Q: What does WC give for a (100)-oriented slab of ZrPd2Al5 (approximately 10 Å thick, indexed in the ordered unit cell, with In on the outermost Al sites)?
A: The work function Φ is 4.08 eV.

Task: estimate the r2SCAN result for the (110) surface plane of IrRhZnSi (No. 216) (thickness t = 6.3 Å).
Answer: work function Φ 5.01 eV

Task: estimate the LDA result for a (11-20) film of BaRhCu2 (about 8 Å thick (on the ordered crystal's own axes), with Pd for the outermost Cu).
Answer: work function Φ 3.46 eV

Task: estimate the PBEsol result for the (001) surface of CaMgIn (Pnma) (8.7 Å film).
Answer: work function Φ 3.20 eV

Q: What does HSE06 give for the (10-10) surface plane of Ca4Zn3Sn (No. 166) (thickness t = 7.5 Å)?
A: The work function Φ is 3.01 eV.

Q: What does PBEsol give for the (100) surface of Ta4N5 (I4/m) (13.6 Å film)?
A: The work function Φ is 3.15 eV.

Q: What does HISS give for a (100)-oriented slab of FeCo4Ge (approximately 15 Å thick, indexed in the ordered unit cell, with Ir on the outermost Co sites) (remark: doubtful: the cells may be in different spin or electronic states, so their differences needn't come from the stated change)?
A: The work function Φ is 5.11 eV.

Q: What does r2SCAN give for the (10-10) surface plane of TiMoSi (No. 189) (thickness t = 5.9 Å)?
A: The work function Φ is 4.18 eV.

Task: estimate the LAK result for the (010) surface plane of Pb3S2Te (No. 15) (thickness t = 6.5 Å).
Answer: work function Φ 4.47 eV

Q: What does HSE06 give for the (001) surface plane of Mn3P (No. 63) (thickness t = 5.2 Å) (remark: not the ground state)?
A: The work function Φ is 3.80 eV.

Task: estimate the r2SCAN result for the (001) surface plane of Au8Cu (No. 139) (thickness t = 3.9 Å).
Answer: work function Φ 5.15 eV

Q: What does r2SCAN give for the (110) surface plane of HfTaC2 (No. 129) (thickness t = 11.3 Å)?
A: The work function Φ is 3.44 eV.

Task: estimate the HSE06 result for the (100) surface plane of ScZr2In3 (No. 65) (thickness t = 4.4 Å).
Answer: work function Φ 3.76 eV

Q: What does GAM give for the (10-10) surface plane of Sc3RuPt2 (No. 164) (thickness t = 15.8 Å)?
A: The work function Φ is 3.39 eV.

Task: estimate the HSE06 result for the (11-20) surface of Ti4AuZnC2 (P-6m2) (4.5 Å film).
Answer: work function Φ 3.46 eV

Q: What does PBEsol give for a (10-10)-oriented slab of Hf6AgSb2 (approximately 13 Å thick, indexed in the ordered unit cell, with Ti on the outermost Hf sites) (remark: doubtful)?
A: The work function Φ is 3.90 eV.

Task: estimate the HSE06 result for the (11-20) surface of AuAg3In (R3m) (10.4 Å film).
Answer: work function Φ 4.10 eV

Q: What does PBEsol give for the (10-11) surface plane of Ca4Zn2Al (No. 166) (thickness t = 8.7 Å)?
A: The work function Φ is 2.58 eV.

Task: estimate the r2SCAN+D3(BJ)-ATM result for the (010) surface plane of FrRbO4 (No. 12) (thickness t = 4.3 Å).
Answer: work function Φ 3.64 eV

Task: estimate the r2SCAN result for the (110) surface of ZrTiPdIn (P4mm) (6.4 Å film).
Answer: work function Φ 4.08 eV

Q: What does r2SCAN give for the (110) surface plane of CoNi3Cu2 (No. 99) (thickness t = 3.5 Å)?
A: The work function Φ is 4.82 eV.

Task: estimate the WC result for the (311) surface of Au3Cu (Pm-3m) (4.8 Å film).
Answer: work function Φ 5.00 eV

Task: estimate the HSE06 result for the (100) surface plane of CaFeNiSi2 (No. 119) (thickness t = 5.8 Å).
Answer: work function Φ 3.80 eV

Task: estimate the r2SCAN result for the (10-11) surface of Co2AgSn4 (R-3m) (10.7 Å film).
Answer: work function Φ 4.43 eV

Task: estimate the r2SCAN+SOC result for the (110) surface of CaMgLa2 (P4mm) (5.2 Å film).
Answer: work function Φ 2.71 eV

Task: estimate the r2SCAN+rVV10 result for a sheet of TiCr3Te8 (R-3m) (2 layers) (remark: doubtful).
Answer: work function Φ 5.43 eV

Task: estimate the vdW-DF-cx result for the (101) surface of Ba3Cu2O6 (I4/mmm) (3.8 Å film).
Answer: work function Φ 3.88 eV

Q: What does HSE06 give for the (110) surface plane of NbRuNiAl (No. 216) (thickness t = 4.3 Å)?
A: The work function Φ is 4.21 eV.

Q: What does r2SCAN+D3(BJ) give for a 2D sheet of WMo3ReS10 (No. 8) (2-layer-thick film)?
A: The work function Φ is 4.26 eV.

Task: estimate the PBEsol result for a Cl atom occupying a S lattice site in a sheet of MoSSe (site fraction 1/12) (remark: doubtful).
Answer: work function Φ 4.28 eV

Task: estimate the PBEsol result for the (100) surface plane of LaAu2GaSi (No. 129) (thickness t = 10.8 Å).
Answer: work function Φ 4.11 eV

Task: estimate the optB88-vdW result for the (101) surface plane of MoGeSi (No. 129) (thickness t = 12.4 Å).
Answer: work function Φ 4.98 eV